DFT results

We ran HSE06 ΔSCF on a Si atom (bonded to 4 Si at 2.37 to 2.54 Å; 1.4 Å from the defect's centre; 0.3 Å into the Si from the interface) at an O vacancy (charge 0; 0.9 Å into the amorphous SiO2 from the interface) in a stack of SiO2 on Si(110) (remark: atoms' shifts narrowly missed their lab check; one small model of the interface; the frozen core made Si's shifts 12% too large in test molecules) and found that its core-level Si 2p binding-energy shift (relative to the mean line inside the Si without the defect) is 0.39 eV.